Simulation summary

When O substituting for C (next to 3 Nb and 2 Ta) in TaNbC2 (P-6m2) (25% O) is calculated with PBE, the average DOS within approximately ±0.4 eV of the Fermi level is 0.524 states/eV per atom. When C substituting for N in rock-salt ZrN (Fm-3m) (12.5% C) is calculated with PBEsol, the average DOS within approximately ±0.4 eV of the Fermi level is 0.309 states/eV per atom. When C substituting for Al in Re3Al (Cmcm) (1 in 6) is calculated with WC, the average DOS within approximately ±0.4 eV of the Fermi level is 0.671 states/eV per atom. When a neutral carbon monovacancy (next to 5 Hf and 1 Ta) in C5 Hf4 Ta1 (#87) (30-site supercell) is calculated with r2SCAN, the average DOS within approximately ±0.4 eV of the Fermi level is 0.170 states/eV per atom. We ran PBEsol on MgAl2 (Cmmm) and found that its average DOS within approximately ±0.4 eV of the Fermi level is 0.410 states/eV per atom. We ran PBEsol on N3 Nb1 Ti2 (#139) and found that its average DOS within approximately ±0.4 eV of the Fermi level is 0.425 states/eV per atom. When a neutral S vacancy (site 2 of 4) in WMo2VS8 (Imm2) (24-atom cell) is calculated with r2SCAN+D3(BJ)-ATM, the average DOS within approximately ±0.4 eV of the Fermi level is 0.172 states/eV per atom, the spin polarization near the Fermi level is -6.99 %, the total spin moment per cell is 1.609 μB and the maximum spin magnetic moment on a single atom is 0.591 μB. When a neutral Hf vacancy in HfZrC2 (P4/mmm) (32-atom cell) is calculated with PBEsol, the average DOS within approximately ±0.4 eV of the Fermi level is 0.263 states/eV per atom. When Co3 Ge1 Ni1 Si3 (#146) is calculated with r2SCAN+SOC, the average DOS within approximately ±0.4 eV of the Fermi level is 0.339 states/eV per atom. When cadmium on the tin site (site 2 of 2) in Cu3 Ni3 Sn2 (#6) (dopant: Cd, 25%) is calculated with PBEsol, the average DOS within approximately ±0.4 eV of the Fermi level is 0.545 states/eV per atom. When Al2 Hf5 N2 Zr1 (#8) is calculated with PBE, the average DOS within approximately ±0.4 eV of the Fermi level is 0.483 states/eV per atom. We ran r2SCAN on manganese on the nickel site in Co1 Ni1 Si6 Ti1 (#8) (site fraction 1/4) and found that its average DOS within approximately ±0.4 eV of the Fermi level is 0.359 states/eV per atom. We ran r2SCAN on a neutral bismuth antisite on the palladium site in Bi1 Hf1 Pd1 (#107) (27-site supercell) and found that its average DOS within approximately ±0.4 eV of the Fermi level is 0.519 states/eV per atom. We ran PBE+D3(BJ) on a neutral Mo interstitial in W2MoReS8 (Pmm2) (24-atom cell) and found that its average DOS within approximately ±0.4 eV of the Fermi level is 0.309 states/eV per atom. When Cl substituting for O (site 3 of 4) in SrCaIr3O8 (R3m) (1 in 16) is calculated with r2SCAN, the average DOS within approximately ±0.4 eV of the Fermi level is 0.413 states/eV per atom. When tantalum on the titanium site in Cu2 Mg1 Ti1 (#123) (dopant: Ta, 12.5%) is calculated with PBE, the average DOS within approximately ±0.4 eV of the Fermi level is 0.696 states/eV per atom, the spin polarization near the Fermi level is 8.56 %, the total spin moment per cell is 3.771 μB and the maximum spin magnetic moment on a single atom is 0.375 μB.